r2SCAN predicts that a (10-10) slab of intermetallic Zr₃CoNi₂Al₃ (thickness: approx. 12 Å, indexing: ordered cell, substitution: Pt for outermost Ni) has an electron work function of 3.87 eV.